Calculated properties

When an additional lanthanum atom in the amorphous MgAl2O4 matrix (averaged over the lowest-energy site in each cell) is calculated with r²SCAN+rVV10 on r²SCAN geometries (remark: not checked against measurements; a learned potential made the glass; charge or spin leaves the guest in some cells; a charge between them is left out, as it didn't stay on the guest), the E(3+/+) - E_VBM is 3.33 eV.
We ran G0W0@r²SCAN + r²SCAN relaxation energies on Ti on C's site in Si2CN4 (Aea2) (remark: less sure for a partly filled d or f shell; the carriers may be the host's own; a charge may not be stable; the host's gap may be too narrow; not converged with the cell's size; not checked against measurements) and found that its E(0/−) - E_VBM is 4.92 eV and its E(−/2−) - E_VBM is 5.09 eV.